DFT results

Compound & Symmetry & Case & Functional & Adsorption energy E_ads of NH₃ calculated with the HSE06 hybrid functional [eV] \\
\hline
RhBO3 & R-3c & (10-14) surface, slab: large & the study of adsorption in HSE06 (starting from r2SCAN's structures) & -2.21 \\
FeO₄Ta(010) & P2/c & slab: large & the study of adsorption in HSE06 (starting from r2SCAN's structures) & -1.01 \\